compound; space group; case; theory; result
Rh-Co compound RhCo; Fd-3m; -; SevenNet-l3i5 (machine-learned potential); bulk modulus 166 GPa
Au3Ag2In2Sn2; Imm2; -1.5% biaxial strain in the (100) plane; PBE; "density of states within about 0.2 eV of the Fermi level 0.362 states/eV per atom; energy relative to the unstrained cell 2.738 meV/atom; mean in-plane stress, positive in tension -1.258 GPa"
ZrPtP2Br2; Pm; -; rVV10; formation energy -0.63 eV/atom
MoReS3Se; P3m1; -; r2SCAN+rVV10; magnetic moment 0.14 μB/atom